First-principles data

Task: estimate the DFT (PBEsol) result for Cd$_{3}$Lu$_{4}$Ga in No. 123.
Answer: density of states within about 0.2 eV of the Fermi level 0.710 states/eV per atom